When Ba4SbCl5 (space group Immm) is calculated with r²SCAN, the volume is 38.3 Å³ per atom.